Calculated properties

According to r2SCAN+rVV10, the reaction Si-O + HBr → Si-Br + H-O of one molecule with one Si-O bond in a-Si4O5N2 (site selected as typical, Si–O distance 1.61 Å, first shell of 3 O and 1 N for the attacked Si and 2 Si for the leaving O, Si–O–Si = 149°) (remark: a learned potential made the glass) has a zero-point correction to the energy of the molecule beside the bond before it reacts (relative to the free gas and the empty glass) of 0.07 eV. At the r2SCAN+rVV10 level, the reaction Se-Se + HBr → Se-Br + H-Se of one molecule with one Se-Se bond in a-GeSe2 (at one 2.41 Å bond picked for a low transition state, with the attacked Se bonded to 1 Ge and 1 Se, and the leaving Se to 1 Ge and 1 Se at an angle of 86° to the bond) (remark: a learned potential made the glass) shows a zero-point correction to the energy of the molecule beside the bond before it reacts (relative to the free gas and the empty glass) of 0.03 eV, a zero-point correction to the transition-state energy (relative to the free gas and the empty glass) of 0.03 eV and a zero-point correction to the reaction energy (from the free gas and the empty glass) of 0.05 eV. According to r2SCAN+rVV10, the reaction Si-C + HCl → Si-Cl + H-C of one molecule with one Si-C bond in amorphous SiCN:H dielectric whose H atomic fraction is 21% (represented by Si46N32C26H28) (one site selected for low TS energy, d(Si–C) = 1.94 Å, attacked Si with 2 N and 2 C neighbors, leaving C with 4 Si, ∠Si–C–Si = 85°, 91°, 134° from the attacked bond) (remark: the glass is a bond-switching model; this glass's gap and easiest reactions may be those of defects) has a zero-point correction to the energy of the molecule beside the bond before it reacts (relative to the free gas and the empty glass) of 0.05 eV and a zero-point correction to the reaction energy (from the free gas and the empty glass) of 0.16 eV. According to r2SCAN+rVV10, the reaction Si-H + CH3OH → Si-OCH3 + H2 of one molecule with one Si-H bond in hydrogenated a-Si containing 10 atomic percent hydrogen (represented by H12Si108) (at one representative 1.5 Å bond, attacked Si with bond lengths Si–H 1.50 Å and Si–Si 2.33, 2.35 and 2.48 Å, leaving H bonded to 1 Si) (remark: a learned potential made the glass; some cells of the glass have a lower form) has a zero-point correction to the energy of the molecule beside the bond before it reacts (relative to the free gas and the empty glass) of 0.04 eV and a zero-point correction to the reaction energy (from the free gas and the empty glass, with the by-product removed to the gas) of -0.14 eV. At the r2SCAN+rVV10 level, the reaction Si-O + H2 → Si-H + H-O of one molecule with one Si-O bond in a-ZrSiO4 (at a 1.67 Å scissile bond chosen as representative, where the attacked silicon has 4 O ligands and the leaving oxygen binds 1 Si and 2 Zr at 126° and 129° to the bond) (remark: a learned potential made the glass) shows a zero-point correction to the energy of the molecule beside the bond before it reacts (relative to the free gas and the empty glass) of 0.16 eV, a zero-point correction to the transition-state energy (relative to the free gas and the empty glass) of 0.15 eV and a zero-point correction to the reaction energy (from the free gas and the empty glass) of 0.26 eV. According to r2SCAN+rVV10, the reaction Al-O + HF → Al-F + H-O of one molecule with one Al-O bond in a-MgAl2O4 (one reaction site chosen for a low transition state: 1.84 Å bond, attacked Al 5-fold coordinated by O, leaving O linked to 2 Al and 1 Mg, making angles of 94° and 141° with the bond) (remark: a learned potential made the glass) has a zero-point correction to the energy of the molecule beside the bond before it reacts (relative to the free gas and the empty glass) of 0.07 eV. At the r2SCAN+rVV10 level, the reaction B-N + CH3OH → B-OCH3 + H-N of one molecule with one B-N bond in amorphous SiBCN containing 8 atomic percent hydrogen (modeled as Si28B24N54C8H10) (scission of a representative 1.44 Å B–N bond, attacked B attached to 2 N and 1 C, leaving-group N to 2 B and 1 Si at 117° and 121° relative to the scissile bond) (remark: the glass is a bond-switching model; other bonds change too; this glass's gap and easiest reactions may be those of defects; counted from a lower form of the glass) shows a zero-point correction to the energy of the molecule beside the bond before it reacts (relative to the free gas and the empty glass) of 0.06 eV.